First-principles data

Task: estimate the hybrid DFT (HSE06) result for Cu on Ti's site in rutile TiO2 (space group P42/mnm) (charge -1, spin 1, about D2h symmetry, nucleus: Ti with 6 O at 1.90 to 1.99 Å, 2.92 Å from the atom with the most spin, mean of 2 alike) (remark: not checked against measurements).
Answer: quadrupole coupling eQVzz/h of ⁴⁷Ti -18.8 MHz and field-gradient asymmetry η 0.75